Within r2SCAN+rVV10, a freestanding (110)-oriented monoclinic HfO₂ (P21/c) thin film with a thickness of 8 cation layers (38 Å² surface cell with 1 O chemisorbed on each side of the slab in a peroxide configuration) (remark: not checked against measurements) is found to have a cation layer 1–2 spacing (surface layer = 1, avg. of both sides) of 1.231 Å, a cation layer 2–3 spacing (surface layer = 1, avg. of both sides) of 2.252 Å, a cation layer 3–4 spacing (surface layer = 1, avg. of both sides) of 1.441 Å and a cation layer 4–5 spacing (surface layer = 1, avg. of both sides) of 2.153 Å.
a free-standing (101) film of 12 cation layers cut from polar orthorhombic (Pca21) ZrO2 (polar axis c, bare, faces named by its polarization as cut) was studied in r2SCAN+rVV10 (remark: not checked against measurements; the film left that phase as it relaxed, and what it became depends on the search), where its distance between cation planes 1 and 2, counting from the positively polarised side equals 1.501 Å, its distance between cation planes 2 and 3, counting from the positively polarised side equals 2.047 Å, its distance between cation planes 3 and 4, counting from the positively polarised side equals 1.762 Å, its distance between cation planes 4 and 5, counting from the positively polarised side equals 1.834 Å, its distance between cation planes 5 and 6, counting from the positively polarised side equals 1.808 Å and its distance between cation planes 6 and 7, counting from the positively polarised side equals 1.814 Å.
a free-standing (111) film of 5 cation layers cut from monoclinic (P21/c) Hf0.5Zr0.5O2 (Hf and Zr in alternate planes, with 3 HCl taken up on each face per 49 Å² cell) was studied in r2SCAN+rVV10 (remark: not checked against measurements; sensitive to the arrangement of H), where its distance between cation planes 1 and 2, counting from the side with the higher vacuum potential equals 2.839 Å, its distance between cation planes 2 and 3, counting from the side with the higher vacuum potential equals 2.833 Å, its distance between cation planes 3 and 4, counting from the side with the higher vacuum potential equals 2.821 Å and its distance between cation planes 4 and 5, counting from the side with the higher vacuum potential equals 2.823 Å.